HSE06 predicts that CuRuTa2 (Cmmm, #65) has a minimum optical phonon frequency ω_min at the Γ point (imaginary modes negative) of 101.2 cm-1.

MACE-MPA-0 (machine-learned potential) predicts that Al4N3P (P3m1, #156) (on the lattice of Ga4N3P) has a minimum optical phonon frequency ω_min at the Γ point (imaginary modes negative) of 114.7 cm-1.

PBEsol gives Ga2FeSi (P63/mmc, #194) (-1.2% biaxial strain in the (0001) plane) a minimum optical phonon frequency ω_min at the Γ point (imaginary modes negative) of 100.3 cm-1.

rVV10 predicts that F (R-3m) has a minimum optical phonon frequency ω_min at the Γ point (imaginary modes negative) of 64.48 cm-1.

vdW-DF-cx gives ζ′-SnAu5 (at 20 GPa) a minimum optical phonon frequency ω_min at the Γ point (imaginary modes negative) of 70.85 cm-1.

HSE06 predicts that TiSnSiGeO7 (P1, #1) has a minimum optical phonon frequency ω_min at the Γ point (imaginary modes negative) of 86.03 cm-1.

r2SCAN predicts that Ga3Al2P5 (I-4m2) has a minimum optical phonon frequency ω_min at the Γ point (imaginary modes negative) of 81.68 cm-1, an isotropic average of the lattice thermal conductivity tensor at 300 K of 43.82 W/mK, a basal-plane (⊥ c) lattice thermal conductivity at T = 300 K of 51.49 W/mK and an orientation-averaged phonon thermal conductivity at 300 K for isotopically pure material of 45.13 W/mK.

HSE06+D3(BJ) gives NbHfS4 (P-6m2) a minimum optical phonon frequency ω_min at the Γ point (imaginary modes negative) of 27.22 cm-1.

HSE12+SOC gives B19 IrW (Pmma, #51) a minimum optical phonon frequency ω_min at the Γ point (imaginary modes negative) of 78.63 cm-1.

r2SCAN gives CoZn2MnSe4 (P-42m, #111) a minimum optical phonon frequency ω_min at the Γ point (imaginary modes negative) of 64.93 cm-1.

EAM (force field) predicts that Ta2Mo (Cmcm) has a minimum optical phonon frequency ω_min at the Γ point (imaginary modes negative) of 78.27 cm-1.

PBEsol predicts that Ti3MoC4 (I4/mmm, #139) has a minimum optical phonon frequency ω_min at the Γ point (imaginary modes negative) of 233.1 cm-1, a phonon resistivity ρph perpendicular to c at T = 300 K of 26.48 μΩ·cm, a c-axis electron-phonon resistivity at 300 K of 39.30 μΩ·cm, a dimensionless electron–phonon coupling λel-ph of 0.588 and an electron MFP at 300 K of 5.222 nm.

PBEsol predicts that Pb2FrF5 (I4/mmm, #139) has a minimum optical phonon frequency ω_min at the Γ point (imaginary modes negative) of 46.13 cm-1, an average ε∞ of 3.397, a long-wavelength refractive index n∞ averaged over polarisation directions of 1.843 and a ne − no of -0.112.

PET-OMAD-S (machine-learned potential) predicts that Pd2PtAg (P4/mmm, #123) has a minimum optical phonon frequency ω_min at the Γ point (imaginary modes negative) of 128.2 cm-1.

r2SCAN gives SnFeMnNb (F-43m, #216) a minimum optical phonon frequency ω_min at the Γ point (imaginary modes negative) of 189.9 cm-1.

rVV10 predicts that MoNbS3Se (P3m1, #156) (-0.75% uniaxial strain along [11-20]) has a minimum optical phonon frequency ω_min at the Γ point (imaginary modes negative) of 23.51 cm-1.

PET-OMat-S (machine-learned potential) predicts that RhPd3Zn4 (P4/mmm) has a minimum optical phonon frequency ω_min at the Γ point (imaginary modes negative) of 75.81 cm-1.

Measurements on CaAl2O4 (P21/c) find a refractive index of 1.643 (at 589 nm). PBEsol gives monocalcium aluminate (Cmcm, #63) a minimum optical phonon frequency ω_min at the Γ point (imaginary modes negative) of 122.3 cm-1, an average ε∞ of 3.630 and a long-wavelength refractive index n∞ averaged over polarisation directions of 1.905.

PBEsol gives SnAl2Te (I-42d, #122) a minimum optical phonon frequency ω_min at the Γ point (imaginary modes negative) of 53.26 cm-1.

PBEsol predicts that alpha-zinc diphosphide (P43212, #96) (+3% biaxial strain in the (001) plane) has a minimum optical phonon frequency ω_min at the Γ point (imaginary modes negative) of 57.67 cm-1.

PBEsol predicts that HgCd5Se4Te2 (P3m1, #156) has a minimum optical phonon frequency ω_min at the Γ point (imaginary modes negative) of 17.45 cm-1.

r2SCAN predicts that ScInAl2O6 (P-3m1) has a minimum optical phonon frequency ω_min at the Γ point (imaginary modes negative) of 115.8 cm-1.

Experiment gives MoS2 (P63/mmc) a thermal conductivity of 52 W/(m K) (298 K, few-layer) and a thermal conductivity of 50 W/(m K) (in the basal plane, bulk). rev-vdW-DF2 gives 3R-molybdenum disulphide (R3m, #160) a minimum optical phonon frequency ω_min at the Γ point (imaginary modes negative) of 281.2 cm-1, an isotropic average of the lattice thermal conductivity tensor at 300 K of 61.10 W/mK, a basal-plane (⊥ c) lattice thermal conductivity at T = 300 K of 89.98 W/mK and an orientation-averaged phonon thermal conductivity at 300 K for isotopically pure material of 72.25 W/mK.

r2SCAN gives ordered Sc0.25Al0.75N (R3m, #160) (+0.75% biaxial strain in the (0001) plane) a minimum optical phonon frequency ω_min at the Γ point (imaginary modes negative) of 102.4 cm-1, an average ε∞ of 4.926, a long-wavelength refractive index n∞ averaged over polarisation directions of 2.220 and a ne − no of -0.057.

r2SCAN predicts that AuLiBa2As2 (P-6m2, #187) has a minimum optical phonon frequency ω_min at the Γ point (imaginary modes negative) of 63.36 cm-1.

PET-OMat-S (machine-learned potential) predicts that NbTiN (P4/nmm, #129) has a minimum optical phonon frequency ω_min at the Γ point (imaginary modes negative) of 127.0 cm-1.

HSE06 gives Cu2Ca2PAs (P-6m2, #187) a minimum optical phonon frequency ω_min at the Γ point (imaginary modes negative) of 91.64 cm-1.

r2SCAN+D3(BJ) gives Pt3TeSSe4 (P3m1, #156) a minimum optical phonon frequency ω_min at the Γ point (imaginary modes negative) of 25.54 cm-1.

optB88-vdW predicts that LiCdPTe4 (I-4) (-2.4% uniaxial strain along [110]) has a minimum optical phonon frequency ω_min at the Γ point (imaginary modes negative) of 25.26 cm-1.

HSE06 gives lead(II) telluride (P63/mmc, #194) (-1.6% uniaxial strain along [11-20]) a minimum optical phonon frequency ω_min at the Γ point (imaginary modes negative) of -30.32 cm-1.

r2SCAN gives SnLi2K2Te4 (Fmm2, #42) (+3.6% biaxial strain in the (001) plane, other dimensions held) a minimum optical phonon frequency ω_min at the Γ point (imaginary modes negative) of 44.39 cm-1, an average ε∞ of 5.423 and a long-wavelength refractive index n∞ averaged over polarisation directions of 2.329.

HSE06 gives ZnGa2GeO6 (R3, #146) a minimum optical phonon frequency ω_min at the Γ point (imaginary modes negative) of 123.2 cm-1.